First-principles data

[HSE06] interstitial H near the interface of Si3N4 on GaN(1-100), 1.3 Å into the amorphous Si3N4 from interface 2, bonded to 1 N at charge +1, bonded to 1 Si at charge -1 (remark: one site in one model; a metastable level; the H stays a proton, with its electrons on the stack's own atoms; this method missed its lab check; includes rebonding): optical (vertical) defect level for charge -1 → 0, referenced to the valence band edge of GaN = 0.97 eV, E_relax after vertical transition (-1 → 0) = 1.47 eV, offset ΔQ of the potential energy minima in the configuration coordinate diagram, 0/-1 = 2.6 amu^½ Å
[ωB97X-D3(BJ)] gaseous WHEt5⁺, doublet, rearranged, cation of: pentaethylhydridotungsten: ZPE = 9.084 eV
[rev-vdW-DF2 with HSE06 band edges] Al2SbAs [P-4m2], Li_i defect, an ordered alloy, with the pure elements as reservoirs (remark: a lower state may be missing; not checked against measurements): ΔH_f (E_F = E_VBM + E_g/2) = -0.56 eV, most stable charge state with the Fermi level at midgap = 1 e
[HSE06 ΔSCF on r2SCAN+rVV10 geometries] (2×1)-reconstructed Si(100) surface with each dimer atom capped by one F, N atom (in C8H24N4Ta; bonded to 2 C and Ta; N-C 1.45 Å, N-Ta 2.00 Å; one of 2 alike) of reacted Ta(NMe2)5 (split into C8H24FN4Ta (with F from the slab, with no bond to the surface) and C2H6N (on Si)), coverage 0.85 per nm² (remark: its lab check passed, but had no case like this; other products may be lower): N 1s core ionization energy (relative to the vacuum level of the surface with no adsorbate, calibrated using one experimental peak) = 403.74 eV
[PBEsol ΔSCF on HSE06 geometries] a-HfO2-coated a-In2O3, O atom (bonded to 1 H at 0.98 Å and 3 In at 2.19 to 2.28 Å; bonded to the added H; 3.1 Å into the amorphous In2O3 from the interface) at an In vacancy with added 3 H (charge +6; 3.0 Å into the amorphous In2O3 from the interface) in a stack (remark: atoms' shifts narrowly missed their lab check; one small model of the interface; includes a wider rearrangement of the stack; an unsure alignment): O 1s CLS vs. the same atom with the defect absent = 2.38 eV, initial-state contribution to the O 1s core-level shift relative to the same atom without the defect = 1.69 eV, final-state (screening) contribution to the O 1s binding energy shift relative to the same atom in the defect-free structure = 0.69 eV
[optB88-vdW//rev-vdW-DF2] RuF5 adsorbed on Ru(0001) precovered with 9.8 O per nm², 1.02 nm² cell (remark: the same calculation in rev-vdW-DF2 missed its lab check on clean surfaces): energy of adsorption (negative = exothermic) = -2.29 eV
[LAK with a full core hole on r2SCAN geometries] amorphous oxide of In and Ga in the atomic ratio 2:1, O atom (neighbours Ga at 1.85 Å (which has 4 O), In at 2.19 Å (5 O), In at 2.20 Å (6 O), In at 2.39 Å (6 O); 2.52 Å from the defect) at an O vacancy (charge +2; the missing O was bonded to 3 In; nearest metals In at 1.8 Å, In at 2.1 Å, In at 2.5 Å, In at 3.3 Å and Ga at 3.3 Å) (remark: such values missed their lab check; a learned potential made the glass; includes a lasting rearrangement of the glass): chemical shift of the O K absorption edge onset vs. the same atom with the defect absent = -0.05 eV, O K-edge XAS centroid shift vs. the same atom in the defect-free structure = -0.08 eV
[HSE06 ΔSCF on r2SCAN geometries] amorphous oxide of Ga and Zn in the atomic ratio 1:1, O atom (neighbours Ga at 1.79 Å (which has 4 O), Ga at 1.84 Å (4 O), Zn at 2.00 Å (5 O); 3.18 Å from the defect) at an O vacancy holding one H (charge +1; as H on metal; the missing O was bonded to 2 Ga and 1 Zn; nearest metals Ga at 1.8 Å, Zn at 2.1 Å, Ga at 2.8 Å, Zn at 2.9 Å and Ga at 3.2 Å) (remark: not checked against measurements; a learned potential made the glass; without the cell's charged background, about 0.2 eV higher per unit of positive charge): O 1s core-level shift (CLS) from the mean O binding energy in the pristine film = 0.57 eV
[r2SCAN] alpha-Al2O3, F_O-Hf_Al, charge 0, atom: Hf with 5 O at 2.05 to 2.13 Å, 1 F at 2.17 Å and 1 Al at 2.62 Å, part of the defect: Hf Bader charge q (ground state) = 1.75 e
[optB88-vdW//rev-vdW-DF2] Hf(cyclo[CCHCHCHCH])(N(CH3)2)3 adsorbed on Si-terminated HfSi(210) (axes b < c < a) (remark: the same calculation in rev-vdW-DF2 missed its lab check; an adsorbate's ring lies on the surface, and has nearly left its metal): E_form using solid Hf and CH4, NH3 and H2 gases as references = 6.16 eV
[r2SCAN on HSE06 geometries] C [Fd-3m], N_C-Sn_C, charge 0, spin 1/2, about Cs symmetry, nucleus: C with 4 C at 1.53 to 1.55 Å, 2.35 Å from the atom with the most spin: atomic spin population (Voronoi partitioning) = 0.013 electrons
[HSE06] interstitial C near the nitrided SiO2/4H-SiC(11-20) interface, 5.3 Å into the amorphous SiO2 from interface 2, bonded to 1 O + 1 Si at charge +2, bonded to 1 O + 2 Si at charge -1 (remark: one site in one model; one charge is only metastable; includes a wider rearrangement of the stack; this method missed its lab check; includes rebonding): vertical transition level for charge -1 to 0 above the VBM of 4H-SiC = 1.04 eV, E_relax after vertical transition (-1 → 0) = 2.39 eV, offset ΔQ of the potential energy minima in the configuration coordinate diagram, 0/-1 = 9.0 amu^½ Å